[VASP (PBEsol)] 4H-SiC, doped with 10^19.7 cm⁻³ Al, grown at 1750 °C with anion share 0.8: log₁₀ of the free-hole density nh in cm⁻³ = 18.98, log10 of the compensating charge density in cm⁻³ = 14.89, supersaturation in energy terms = -0.464 eV
[our DFT code (r²SCAN)] WSe₂ doped to 10^20.7 cm⁻³ with niobium and grown at 1100 °C in 10^−2.5 bar of hydrogen with the anion chemical potential a fraction 0.7 of the way from the anion-poor to the anion-rich limit: log₁₀ of the free-hole density nh in cm⁻³ = 20.70, log10 of the compensating charge density in cm⁻³ = 15.24, supersaturation in energy terms = -0.265 eV